First-principles data

When As substituting for S (6-fold site) in CsUCuS3 (Cmcm) (1 in 18) is calculated with SOGGA, the substitution energy is 1.7 eV.
When Zn substituting for Cu in Hf2CuAs4 (P-4m2) (1 in 4) is calculated with r²SCAN (remark: doubtful), the substitution energy is 0.2 eV.
We ran PBEsol on Al substituting for Zn (site 2 of 4) in Hf3 V1 Zn8 (Cm) (on 1 of 24 sublattice sites) and found that its substitution energy is -0.4 eV.
We ran r²SCAN+rVV10 on Pd substituting for Cu in stannite Cu2HgGeS4 (I-42m) (on 1 of 8 sublattice sites) and found that its substitution energy is 1.1 eV.